DFT results

compound; space group; functional; remark; result; experimental value
NaLi4NBr2; R-3m, rhombohedral; PBEsol; -; "C13 17.30 GPa; C33 63.25 GPa; C44 23.41 GPa; Poisson's ratio νH in the Hill approximation 0.244; longitudinal wave speed cL in a polycrystal 4.641 km/s; transverse sound velocity vt of the polycrystalline aggregate 2.699 km/s"; -
tungsten telluride (WTe2); P-6m2, hexagonal; LDA; doubtful: it includes the strain energy of another functional's geometry; ΔHf 0.03 eV atom⁻¹; WTe2 (Pmn21): formation enthalpy = -38 kJ/mol (single crystal, 298.15 K, fluorine combustion calorimetry)